| compound | space group | functional | remark | E_mix (ref. ZrHf₂Se₆ and ZrHf₂S₆, both P-31m) [meV atom⁻¹] |
|---|---|---|---|---|
| ZrHf₂Se₃S₃ | Cm | HSE06+D3(BJ) | doubtful: it includes the strain energy of another functional's geometry | 3.370 |